DFT results

InP, missing P atom adjacent to an interstitial H atom, trigonal C_3v center, charge q = +2
functional: HSE06 at r²SCAN's lattice
defect bond length d_H-In from a single-k-point calculation in the 64-site supercell: 1.817 Å